DFT results

La2Ag4Ga3Sn (P-4m2) / r2SCAN / Sn 5p partial density of states at the Fermi level per eV per Sn atom 0.33
Ti2RuGa3 (No. 194) / r2SCAN / Ti 3d partial density of states at the Fermi level per eV per Ti atom 1.00 / Ru 4d partial density of states at the Fermi level per eV per Ru atom 0.51 / Ga 4s partial density of states at the Fermi level per eV per Ga atom 0.006 / Ga 4p partial density of states at the Fermi level per eV per Ga atom 0.081